Pt(i) migration in TiO2 (titanium dioxide) in P42/mnm (rutile, doubly positive) was studied in r2SCAN, where its migration energy along [0 0 1] equals 1.04 eV and its upper-bound estimate of the three-dimensional migration energy barrier equals 1.60 eV.
Hf migration by the vacancy mechanism in HfO2 (monoclinic, charge -4) was studied in RPA+ on HSE06's orbitals (remark: not checked against measurements), where its migration barrier for a nearest-neighbor hop of 3.31 Å equals 2.30 eV.
Within CCSD(T) embedded in RPA+, Cu(i) migration in SiC (silicon carbide) (4H, singly positive) (remark: The region's orbitals weren't clearly set apart from the rest in both structures, so the two regions may not be alike; this method missed its lab check) is found to have a 3D migration barrier of 1.85 eV.
Magnesium vacancy (v(Mg)) diffusion in geikielite (magnesium titanate) in R-3 (ion charge: 2, path: the easiest) was studied in r2SCAN on a learned potential's paths, where its migration energy barrier equals 1.12 eV.
Within RPA+ on r2SCAN's orbitals, barium vacancy (v(Ba)) diffusion in BaO (barium oxide) (rock-salt, doubly negative) (remark: not checked against measurements) is found to have a migration barrier for a nearest-neighbor hop of 3.92 Å of 1.47 eV.
Within r2SCAN on a learned potential's paths, nitrogen vacancy (v(N)) diffusion in alpha-magnesium nitride (ion charge: -3, path: the easiest) is found to have a migration energy barrier of 2.30 eV.
Ni migration by the interstitial mechanism in ZrSiO4 (zircon-type, charge 0) was studied in RPA+ on HSE06's orbitals (remark: this method missed its lab check), where its migration energy along the [0 0 1] direction equals 0.03 eV.
Zn(i) migration in Si2N2O (disilicon dinitride oxide) (orthorhombic, doubly positive) was studied in RPA+ on r2SCAN's orbitals (remark: this method missed its lab check), where its migration energy along the [0 0 1] direction equals 0.78 eV.
As(i) migration in BN (boron nitride) in F-43m (zinc-blende, singly negative) was studied in HSE06, where its 3D migration barrier equals 6.89 eV.
Within r2SCAN, Ge(i) migration in Si (silicon) in Fd-3m (diamond-cubic, doubly positive) (remark: In r2SCAN, at the highest saddle, a mostly empty level lies below the host's valence edge, so the defect may not quite hold this charge there) is found to have a 3D migration barrier of 1.44 eV.
K migration by the interstitial mechanism in BAs in F-43m (zinc-blende, charge +1) was studied in r2SCAN, where its 3D migration barrier equals 1.27 eV.
Within r2SCAN, Si(i) migration in WSe2 (tungsten diselenide) in P63/mmc (bulk 2H, doubly positive) is found to have a migration energy barrier E_m parallel to the (0 0 1) plane of 1.14 eV and an upper-bound estimate of the three-dimensional migration energy barrier of 2.45 eV.
F(i) migration in ZrO2 (zirconia) (monoclinic, singly negative) was studied in r2SCAN (remark: The lowest form's or the saddle's largest moves, in the smaller cell and then in HSE06, add up to over 0.8 Å, so HSE06's value is less sure; this method missed its lab check), where its energy barrier for diffusion within the (1 0 0) plane equals 1.44 eV.
B(i) migration in AlN (aluminum nitride) (wurtzite, singly negative, unpaired electrons: 2) was studied in HSE06 (remark: If the spin changes on the way, to 0 unpaired electrons, the barrier in r2SCAN could be as low as 0.70 eV; In HSE06 the form with 0 unpaired electrons is 0.08 eV lower, and its own barrier is 0.64 eV; this method missed its lab check), where its energy barrier for diffusion within the (0 0 1) plane equals 2.00 eV.
Ti(i) migration in InP (indium phosphide) in F-43m (zinc-blende, net charge +4) was studied in HSE06, where its 3D migration barrier equals 2.28 eV.
Cu(i) migration in GeO2 (germanium dioxide) (rutile, doubly positive, unpaired electrons: 1) was studied in RPA+ on r2SCAN's orbitals (remark: this method missed its lab check), where its migration energy along the [0 0 1] direction equals 0.35 eV.